compound, symmetry, method, result
C12H36Cl2P4W, I-42m, r2SCAN+rVV10, effective density of valence states at 300 K 1e+21 per cm³; distance to the next valence band of its spin 0.00 eV; distance to the valence top of the other spin 0.12 eV
monoclinic Nb2Mn4Zn3C3, "C2/c, #15", r²SCAN, plasma frequency 1.82 eV; rms Fermi velocity 2.16 ×10⁵ m/s; resistivity times mean free path 35.1 ×10⁻¹⁶ Ω m²; lowest plasma frequency 1.12 eV; highest plasma frequency 2.25 eV; resistivity times mean free path along best axis 24.4 ×10⁻¹⁶ Ω m²